First-principles data

| compound | case | method | remark | result |
|---|---|---|---|---|
| SiH<sub>3</sub> adsorbate on a clean TiN(100) substrate | molecularly adsorbed at 0.86 per nm² | rev-vdW-DF2 | the program warned about an electronic state | d<sub>min</sub>(Si_ads-Ti_surf) 2.65 Å |
| a-InGaZnO (In:Ga:Zn = 2:1:1) | O atom (neighbours Ga at 1.83 Å (which has 4 O), Zn at 1.92 Å (4 O), Zn at 1.98 Å (3 O); 2.83 Å from the defect) at interstitial H (charge -1; as H on metal; nearest metals Zn at 1.6 Å, In at 2.0 Å, In at 2.4 Å, Zn at 2.8 Å and Ga at 3.7 Å) | HSE06 ΔSCF on r2SCAN geometries | not checked against measurements; a learned potential made the glass; usually not the lowest form at this charge; includes a lasting rearrangement of the glass; without the cell's charged background, about 0.2 eV higher per unit of positive charge | O 1s core-level binding energy shift relative to the O average in the defect-free film -0.41 eV |
| SiO<sub>2</sub>(101) (α-cristobalite, single SiOH: 4.9 nm⁻²) | C atom (in a molecule with no bond to the surface; bonded to H and 2 O) of intact adsorbed HCOOH, coverage = 0.61/nm2 | r2SCAN ΔSCF on r2SCAN+rVV10 geometries | its lab check passed, but had no case like this; less sure, as electrons probably drifted into a level that the hole pulls down | C 1s core-level binding energy (CLBE, from the surface's pre-adsorption vacuum level, aligned to one measured peak) 295.54 eV |
| Cl interstitial in amorphous Ga-Zn-O (Ga:Zn = 1:1) | charge -1, as a chloride ion, with Cl bonded to Zn at 2.32 Å, Ga at 2.63 Å | r2SCAN meta-GGA | a learned potential made the glass | maximum harmonic wavenumber ν̃_max of the defect atoms, host held fixed 245 cm⁻¹; net Bader charge of that chlorine atom -0.69 e |
| reaction NiCp(NO)(g) + 1/2 Si2Cl6(g) + 9/2 H2(g) → NiSi(s) + CpH(g) + 3 HCl(g) + NH3(g) + H2O(g) | - | ωB97M-V with measured sublimation enthalpies and rev-vdW-DF2's formation energy of the solid | this method missed its lab check | reaction enthalpy at 298 K -3.42 eV |
| a-InGaZnO (In:Ga:Zn = 1:2:1) | In atom (bonded to 5 O and 1 H; to 5 O without the defect; 1.97 Å from the defect) at an O vacancy holding one H (charge -1; as H on metal; the missing O was bonded to 1 In, 2 Ga and 1 Zn; nearest metals Zn at 1.8 Å, In at 2.2 Å, Ga at 2.4 Å, Ga at 3.1 Å and Zn at 3.4 Å) | HSE06 on r2SCAN geometries | such values missed their lab check, which had only other elements; a learned potential made the glass; it may ionize in a larger cell; metals trap two of the electrons, and in HSE06 such forms are almost never as stable as charge +1 | C_Q(¹¹⁵In) 219 MHz |
| amorphous HfO2 with 6.7 OH per nm² | ZrCl4 adsorbed, 1.19 nm² cell | ωB97M-V//r2SCAN+rVV10 | not checked against measurements; includes a surface proton's move; one patch of a glass that a learned potential made | non-dissociative adsorption energy (negative if bound) -2.85 eV |
| a-InGaZnO (In:Ga:Zn = 4:2:3) | O atom (bonded to 1 In, 1 Ga and 1 Zn; to 2 In, 1 Ga and 1 Zn without the defect; 2.30 Å from the defect) at an O vacancy (charge +2; the missing O was bonded to 1 In, 1 Ga and 2 Zn; nearest metals Zn at 2.1 Å, In at 2.5 Å, Ga at 2.6 Å, Zn at 2.7 Å and Zn at 3.5 Å) | r2SCAN meta-GGA | such values missed their lab check; a learned potential made the glass; includes a lasting rearrangement of the glass | ¹⁷O quadrupolar coupling constant C_Q 2.83 MHz; electric field gradient asymmetry parameter 0.55 |
| wurtzite AlN co-doped with Sr (4.17% of cation sites) and Ti (4.17% of cation sites) | zero stress, one Al<sub>44</sub>Sr<sub>2</sub>Ti<sub>2</sub>N<sub>48</sub> special quasirandom structure (SQS) | DFT (PBEsol) | the same calculation in r2SCAN+rVV10 missed its lab check | high-frequency dielectric constant perpendicular to the c axis 4.89; ε<sub>∞</sub>,∥ 5.13 |
| CCHC* → CHC* + C* on O-precovered Rh(111) (13.9 O/nm²) | cell cross-section 1.01 nm^2 | RPBE//rev-vdW-DF2 | an adsorbed atom has sunk below the surface; the saddle has no imaginary mode on a rigid slab; the surface itself rearranges; the layer rearranges into a higher form than its reference, and a lower one may exist; the barrier may be too low, as DFT didn't follow the whole path | reverse barrier height, E<sub>b</sub>,rev, from products at infinite separation on the surface 1.90 eV |
| aqueous reaction Si(OH)<sub>3</sub>-N(SiH<sub>3</sub>)<sub>2</sub> + H<sub>3</sub>PO<sub>4</sub> + H<sub>3</sub>O⁺ (Si–N cleavage, silicon nitride cluster model) | reactants plus 3 explicit H2O, preformed etchant complex conc. 1 M, associative mechanism | PBE0-D3(BJ)/SMD//B3LYP-D4 | this method missed its lab check; the change with temperature is unreliable; ωB97M-V's Si-N barriers are far below those from measured etch rates | decadic logarithm of the Eyring–Polanyi rate per bond in s⁻¹ at 80 °C with the pre-formed etchant complex at 1 mol dm⁻³ 3.1; decadic logarithm of the Eyring–Polanyi rate per bond in s⁻¹ at 160 °C with the pre-formed etchant complex at 1 mol dm⁻³ 3.0 |
| bare Ru(0001) | reaction HfCl4 → HfCl3* + Cl* at a full inhibitor layer of iodoethane (bound by EtI → C2H4* + I* + ½ H2; 2.5 per nm²), 1.57 nm² cell | r2SCAN+rVV10 | an unconfirmed saddle; the inhibitors move aside, over an unknown barrier | Hf–Cl distance between the reacting atoms in the transition state 3.07 Å; Hf–Ru distance between the reacting atoms in the transition state 2.63 Å; Cl–Ru distance between the reacting atoms in the transition state 3.26 Å |